Relaxed structures from a DFT study of Ti on Mo's site in MoS2 (P63/mmc)

They can include metastable forms and reference structures, such as a clean host or a free molecule. Learned potentials proposed many of the starting structures, and made any amorphous part.

A periodic cell (Mo39S80Ti, charge -1, net moment 1 μB), relaxed in HSE06:
120
Lattice="12.676 0 0 1.5845 -2.7444 -12.324 1.5845 13.7222 0" pbc="T T T"
S 3.165 -1.838 -10.782
S 6.322 -1.837 -10.781
S 9.505 -1.815 -10.774
S 12.687 -1.84 -10.78
S 4.738 0.906 -10.78
S 7.901 0.907 -10.765
S 11.108 0.907 -10.764
S 14.269 0.906 -10.78
S 3.166 3.657 -10.776
S 6.342 3.658 -10.772
S 9.505 3.691 -10.763
S 12.667 3.66 -10.771
S 4.752 6.401 -10.777
S 7.918 6.429 -10.779
S 11.092 6.432 -10.778
S 14.256 6.405 -10.777
S 3.169 9.141 -10.78
S 6.33 9.151 -10.782
S 9.504 9.165 -10.779
S 12.676 9.161 -10.779
Mo 1.59 -0.923 -9.243
Mo 4.742 -0.923 -9.243
Mo 7.898 -0.93 -9.244
Mo 11.111 -0.932 -9.243
Mo 3.166 1.823 -9.243
Mo 6.308 1.821 -9.244
Ti 9.506 1.834 -9.243
Mo 12.7 1.823 -9.242
Mo 4.755 4.572 -9.243
Mo 7.914 4.61 -9.243
Mo 11.096 4.612 -9.242
Mo 14.255 4.574 -9.243
Mo 3.168 7.317 -9.243
Mo 6.331 7.33 -9.243
Mo 9.505 7.342 -9.243
Mo 12.677 7.336 -9.243
Mo 4.75 10.06 -9.243
Mo 7.911 10.064 -9.243
Mo 11.09 10.078 -9.243
Mo 14.267 10.06 -9.243
S 1.593 0.907 -7.706
S 4.739 0.906 -7.706
S 7.9 0.907 -7.722
S 11.108 0.907 -7.722
S 3.166 3.657 -7.71
S 6.342 3.658 -7.714
S 9.505 3.691 -7.722
S 12.667 3.66 -7.714
S 4.752 6.402 -7.709
S 7.918 6.43 -7.707
S 11.092 6.432 -7.707
S 14.256 6.406 -7.709
S 3.169 9.142 -7.706
S 6.33 9.152 -7.705
S 9.504 9.166 -7.707
S 12.675 9.162 -7.707
S 4.75 11.885 -7.704
S 7.906 11.886 -7.706
S 11.089 11.907 -7.713
S 14.272 11.883 -7.706
S 1.585 -0.915 -4.618
S 4.754 -0.915 -4.618
S 7.923 -0.915 -4.619
S 11.091 -0.915 -4.62
S 3.17 1.83 -4.618
S 6.339 1.829 -4.619
S 9.507 1.83 -4.619
S 12.676 1.829 -4.619
S 1.585 4.573 -4.617
S 4.755 4.573 -4.617
S 7.923 4.573 -4.618
S 11.091 4.573 -4.619
S 3.17 7.317 -4.616
S 6.339 7.317 -4.616
S 9.507 7.317 -4.617
S 12.676 7.317 -4.617
S 4.754 10.061 -4.617
S 7.923 10.061 -4.617
S 11.092 10.062 -4.618
S 14.261 10.061 -4.618
Mo 1.584 0.915 -3.082
Mo 4.754 0.915 -3.081
Mo 7.923 0.915 -3.082
Mo 11.091 0.915 -3.082
Mo 3.17 3.659 -3.081
Mo 6.339 3.659 -3.081
Mo 9.507 3.659 -3.081
Mo 12.675 3.659 -3.082
Mo 1.585 6.403 -3.08
Mo 4.754 6.403 -3.079
Mo 7.923 6.402 -3.08
Mo 11.091 6.402 -3.081
Mo 3.169 9.147 -3.08
Mo 6.338 9.147 -3.08
Mo 9.507 9.147 -3.081
Mo 12.676 9.147 -3.081
Mo 4.754 11.892 -3.082
Mo 7.923 11.892 -3.081
Mo 11.091 11.892 -3.082
Mo 14.26 11.892 -3.082
S 3.169 1.829 -1.545
S 6.338 1.83 -1.544
S 9.507 1.83 -1.544
S 12.675 1.829 -1.545
S 1.584 4.573 -1.544
S 4.754 4.572 -1.543
S 7.923 4.573 -1.543
S 11.091 4.573 -1.543
S 3.169 7.317 -1.543
S 6.339 7.317 -1.542
S 9.507 7.317 -1.543
S 12.675 7.317 -1.544
S 1.584 10.063 -1.545
S 4.753 10.062 -1.544
S 7.923 10.062 -1.544
S 11.092 10.062 -1.545
S 3.168 12.807 -1.546
S 6.338 12.807 -1.545
S 9.507 12.808 -1.545
S 12.675 12.807 -1.546

A periodic cell (Mo39S80Ti), relaxed in HSE06:
120
Lattice="12.676 0 0 1.5845 -2.7444 -12.324 1.5845 13.7222 0" pbc="T T T"
S 3.187 -1.837 -10.758
S 6.346 -1.837 -10.777
S 9.486 -1.837 -10.779
S 12.65 -1.836 -10.76
S 4.74 0.918 -10.769
S 7.917 0.917 -10.775
S 11.097 0.916 -10.77
S 14.257 0.955 -10.756
S 3.169 3.696 -10.775
S 6.332 3.663 -10.776
S 9.502 3.658 -10.777
S 12.668 3.693 -10.775
S 4.751 6.42 -10.778
S 7.921 6.396 -10.78
S 11.08 6.408 -10.782
S 14.256 6.427 -10.78
S 6.35 9.136 -10.778
S 9.5 9.139 -10.784
S 12.654 9.139 -10.78
S 3.166 9.168 -10.773
Ti 1.581 -0.907 -9.243
Mo 4.777 -0.924 -9.242
Mo 7.917 -0.916 -9.244
Mo 11.058 -0.926 -9.245
Mo 6.327 1.83 -9.242
Mo 9.51 1.827 -9.243
Mo 3.168 1.875 -9.241
Mo 12.669 1.874 -9.242
Mo 4.755 4.595 -9.242
Mo 7.919 4.573 -9.243
Mo 11.079 4.589 -9.243
Mo 14.256 4.605 -9.242
Mo 3.165 7.342 -9.244
Mo 6.343 7.314 -9.243
Mo 9.501 7.317 -9.244
Mo 12.662 7.32 -9.244
Mo 4.777 10.049 -9.244
Mo 7.928 10.055 -9.244
Mo 11.075 10.054 -9.245
Mo 14.228 10.051 -9.246
S 4.74 0.917 -7.715
S 7.917 0.916 -7.711
S 11.095 0.914 -7.717
S 1.58 0.953 -7.728
S 3.168 3.696 -7.709
S 6.332 3.663 -7.709
S 9.502 3.658 -7.709
S 12.667 3.694 -7.71
S 4.75 6.421 -7.708
S 7.921 6.398 -7.706
S 11.079 6.409 -7.705
S 14.255 6.429 -7.707
S 6.35 9.137 -7.709
S 9.5 9.139 -7.704
S 12.653 9.141 -7.71
S 3.163 9.169 -7.716
S 4.771 11.885 -7.728
S 7.931 11.885 -7.71
S 11.071 11.884 -7.711
S 14.231 11.884 -7.73
S 1.584 -0.915 -4.618
S 4.753 -0.916 -4.619
S 7.923 -0.915 -4.617
S 11.093 -0.916 -4.619
S 3.168 1.829 -4.619
S 6.338 1.829 -4.617
S 9.509 1.829 -4.617
S 12.678 1.829 -4.619
S 1.585 4.572 -4.617
S 4.754 4.572 -4.617
S 7.924 4.572 -4.616
S 11.092 4.572 -4.616
S 3.17 7.318 -4.618
S 6.339 7.317 -4.617
S 9.508 7.316 -4.616
S 12.676 7.317 -4.616
S 4.754 10.063 -4.619
S 7.922 10.063 -4.618
S 11.093 10.062 -4.617
S 14.26 10.064 -4.618
Mo 1.584 0.914 -3.082
Mo 4.752 0.914 -3.082
Mo 7.923 0.914 -3.081
Mo 11.092 0.914 -3.082
Mo 3.168 3.657 -3.081
Mo 6.338 3.658 -3.08
Mo 9.508 3.657 -3.079
Mo 12.676 3.657 -3.081
Mo 1.585 6.402 -3.082
Mo 4.753 6.402 -3.082
Mo 7.922 6.402 -3.08
Mo 11.091 6.402 -3.08
Mo 3.169 9.148 -3.083
Mo 6.337 9.147 -3.083
Mo 9.507 9.147 -3.082
Mo 12.676 9.147 -3.081
Mo 4.753 11.892 -3.082
Mo 7.922 11.892 -3.082
Mo 11.092 11.893 -3.081
Mo 14.26 11.893 -3.081
S 3.168 1.828 -1.544
S 6.337 1.828 -1.546
S 9.508 1.827 -1.544
S 12.676 1.828 -1.545
S 1.584 4.572 -1.544
S 4.752 4.572 -1.545
S 7.923 4.572 -1.544
S 11.093 4.572 -1.543
S 3.169 7.317 -1.547
S 6.337 7.317 -1.546
S 9.507 7.317 -1.545
S 12.676 7.316 -1.545
S 1.585 10.063 -1.546
S 4.752 10.062 -1.547
S 7.921 10.061 -1.547
S 11.091 10.062 -1.546
S 3.169 12.808 -1.544
S 6.336 12.807 -1.546
S 9.507 12.807 -1.546
S 12.675 12.808 -1.545

A periodic cell (Mo39S80Ti), relaxed in HSE06:
120
Lattice="12.676 0 0 1.5845 -2.7444 -12.324 1.5845 13.7222 0" pbc="T T T"
S 3.161 -1.842 -10.784
S 6.315 -1.841 -10.78
S 9.503 -1.812 -10.773
S 12.688 -1.844 -10.778
S 4.732 0.905 -10.778
S 7.896 0.905 -10.76
S 11.11 0.905 -10.758
S 14.268 0.905 -10.777
S 3.163 3.659 -10.775
S 6.342 3.658 -10.77
S 9.503 3.697 -10.756
S 12.662 3.66 -10.769
S 4.748 6.4 -10.777
S 7.914 6.435 -10.775
S 11.091 6.438 -10.775
S 14.254 6.405 -10.776
S 3.167 9.138 -10.78
S 6.326 9.15 -10.782
S 9.502 9.169 -10.779
S 12.673 9.162 -10.778
Mo 1.589 -0.926 -9.244
Mo 4.736 -0.926 -9.245
Mo 7.89 -0.929 -9.246
Mo 11.114 -0.931 -9.244
Mo 3.163 1.826 -9.244
Mo 6.304 1.816 -9.245
Ti 9.503 1.835 -9.243
Mo 12.699 1.818 -9.242
Mo 4.756 4.569 -9.243
Mo 7.915 4.616 -9.242
Mo 11.09 4.617 -9.241
Mo 14.249 4.572 -9.242
Mo 3.165 7.315 -9.242
Mo 6.325 7.331 -9.243
Mo 9.502 7.347 -9.242
Mo 12.677 7.337 -9.242
Mo 4.747 10.058 -9.244
Mo 7.908 10.062 -9.244
Mo 11.087 10.084 -9.243
Mo 14.265 10.056 -9.243
S 1.593 0.904 -7.709
S 4.732 0.904 -7.71
S 7.893 0.904 -7.73
S 11.108 0.905 -7.728
S 3.163 3.658 -7.711
S 6.341 3.656 -7.716
S 9.502 3.695 -7.729
S 12.662 3.659 -7.715
S 4.748 6.4 -7.709
S 7.914 6.435 -7.71
S 11.09 6.438 -7.709
S 14.254 6.405 -7.709
S 3.167 9.14 -7.706
S 6.325 9.151 -7.705
S 9.501 9.17 -7.707
S 12.672 9.163 -7.708
S 4.746 11.881 -7.704
S 7.899 11.882 -7.71
S 11.085 11.911 -7.715
S 14.272 11.879 -7.709
S 1.587 -0.914 -4.618
S 4.757 -0.914 -4.617
S 7.925 -0.913 -4.618
S 11.094 -0.913 -4.619
S 3.172 1.831 -4.617
S 6.342 1.829 -4.618
S 9.51 1.83 -4.618
S 12.678 1.829 -4.618
S 1.587 4.574 -4.617
S 4.758 4.575 -4.617
S 7.927 4.575 -4.618
S 11.093 4.575 -4.618
S 3.173 7.318 -4.615
S 6.341 7.318 -4.616
S 9.51 7.317 -4.617
S 12.679 7.318 -4.616
S 4.757 10.062 -4.616
S 7.925 10.063 -4.616
S 11.095 10.063 -4.617
S 14.264 10.062 -4.617
Mo 1.586 0.916 -3.081
Mo 4.756 0.916 -3.081
Mo 7.925 0.916 -3.081
Mo 11.093 0.916 -3.082
Mo 3.172 3.66 -3.081
Mo 6.341 3.659 -3.082
Mo 9.509 3.66 -3.081
Mo 12.678 3.66 -3.082
Mo 1.587 6.403 -3.08
Mo 4.757 6.403 -3.079
Mo 7.926 6.403 -3.08
Mo 11.094 6.403 -3.081
Mo 3.171 9.148 -3.08
Mo 6.34 9.147 -3.08
Mo 9.51 9.147 -3.082
Mo 12.678 9.147 -3.082
Mo 4.756 11.892 -3.082
Mo 7.925 11.893 -3.081
Mo 11.094 11.893 -3.083
Mo 14.262 11.893 -3.083
S 3.172 1.83 -1.546
S 6.34 1.831 -1.545
S 9.51 1.831 -1.544
S 12.677 1.83 -1.546
S 1.586 4.573 -1.545
S 4.757 4.572 -1.544
S 7.925 4.574 -1.544
S 11.093 4.573 -1.544
S 3.172 7.317 -1.544
S 6.342 7.318 -1.543
S 9.509 7.318 -1.544
S 12.677 7.318 -1.545
S 1.586 10.063 -1.546
S 4.756 10.062 -1.545
S 7.925 10.062 -1.545
S 11.094 10.063 -1.546
S 3.17 12.807 -1.547
S 6.34 12.807 -1.546
S 9.51 12.808 -1.546
S 12.677 12.808 -1.546

A periodic cell (Mo39S80Ti, charge -2), relaxed in HSE06:
120
Lattice="12.676 0 0 1.5845 -2.7444 -12.324 1.5845 13.7222 0" pbc="T T T"
S 3.166 -1.832 -10.779
S 6.328 -1.83 -10.782
S 9.504 -1.819 -10.774
S 12.68 -1.831 -10.781
S 4.746 0.91 -10.781
S 7.913 0.915 -10.774
S 11.096 0.915 -10.774
S 14.262 0.91 -10.781
S 3.166 3.656 -10.775
S 6.338 3.66 -10.772
S 9.505 3.675 -10.774
S 12.67 3.661 -10.772
S 4.752 6.405 -10.776
S 7.919 6.419 -10.78
S 11.089 6.421 -10.78
S 14.256 6.407 -10.776
S 3.168 9.147 -10.779
S 6.333 9.153 -10.78
S 9.503 9.161 -10.777
S 12.675 9.16 -10.778
Mo 1.586 -0.918 -9.242
Mo 4.746 -0.918 -9.242
Mo 7.907 -0.929 -9.242
Mo 11.101 -0.929 -9.242
Mo 3.166 1.82 -9.242
Mo 6.313 1.831 -9.242
Ti 9.504 1.835 -9.242
Mo 12.695 1.831 -9.242
Mo 4.75 4.575 -9.242
Mo 7.909 4.6 -9.243
Mo 11.099 4.602 -9.242
Mo 14.258 4.577 -9.242
Mo 3.167 7.321 -9.242
Mo 6.335 7.33 -9.242
Mo 9.504 7.334 -9.243
Mo 12.673 7.333 -9.242
Mo 4.75 10.063 -9.242
Mo 7.911 10.068 -9.242
Mo 11.089 10.073 -9.242
Mo 14.265 10.065 -9.242
S 1.586 0.911 -7.703
S 4.746 0.911 -7.703
S 7.913 0.915 -7.71
S 11.095 0.915 -7.711
S 3.166 3.656 -7.71
S 6.338 3.661 -7.713
S 9.504 3.676 -7.711
S 12.67 3.662 -7.712
S 4.752 6.405 -7.709
S 7.919 6.419 -7.705
S 11.089 6.422 -7.705
S 14.256 6.408 -7.709
S 3.168 9.148 -7.706
S 6.333 9.153 -7.705
S 9.503 9.162 -7.708
S 12.675 9.16 -7.707
S 4.75 11.891 -7.705
S 7.913 11.893 -7.703
S 11.089 11.904 -7.711
S 14.264 11.891 -7.704
S 1.585 -0.916 -4.62
S 4.754 -0.915 -4.619
S 7.923 -0.915 -4.621
S 11.091 -0.915 -4.621
S 3.17 1.83 -4.619
S 6.339 1.83 -4.62
S 9.507 1.83 -4.622
S 12.675 1.83 -4.621
S 1.585 4.573 -4.619
S 4.754 4.573 -4.618
S 7.922 4.573 -4.619
S 11.091 4.573 -4.62
S 3.169 7.317 -4.618
S 6.339 7.316 -4.617
S 9.507 7.316 -4.618
S 12.676 7.317 -4.619
S 4.754 10.061 -4.618
S 7.923 10.061 -4.618
S 11.091 10.061 -4.619
S 14.26 10.061 -4.619
Mo 1.584 0.915 -3.084
Mo 4.755 0.915 -3.083
Mo 7.923 0.915 -3.084
Mo 11.091 0.915 -3.084
Mo 3.169 3.659 -3.081
Mo 6.339 3.659 -3.081
Mo 9.507 3.658 -3.082
Mo 12.675 3.659 -3.082
Mo 1.584 6.403 -3.081
Mo 4.754 6.403 -3.081
Mo 7.923 6.402 -3.08
Mo 11.091 6.402 -3.082
Mo 3.169 9.147 -3.081
Mo 6.338 9.147 -3.081
Mo 9.507 9.146 -3.081
Mo 12.676 9.147 -3.082
Mo 4.754 11.892 -3.082
Mo 7.923 11.892 -3.083
Mo 11.091 11.892 -3.083
Mo 14.26 11.892 -3.083
S 3.169 1.829 -1.546
S 6.339 1.829 -1.544
S 9.507 1.829 -1.545
S 12.675 1.829 -1.546
S 1.584 4.574 -1.545
S 4.754 4.573 -1.543
S 7.923 4.572 -1.542
S 11.091 4.573 -1.544
S 3.169 7.318 -1.544
S 6.338 7.317 -1.543
S 9.507 7.316 -1.543
S 12.675 7.317 -1.544
S 1.584 10.063 -1.545
S 4.753 10.063 -1.545
S 7.923 10.063 -1.544
S 11.092 10.063 -1.545
S 3.168 12.808 -1.546
S 6.339 12.808 -1.546
S 9.507 12.808 -1.546
S 12.675 12.808 -1.546
